Computed values

* monoclinic CdZnCu₂Ni₂Y₂ (#6), 1:1 superlattice: r²SCAN mean distance from Zn to its 6 nearest neighbours 2.477 Å, mean distance from Cd to its 6 nearest neighbours 2.609 Å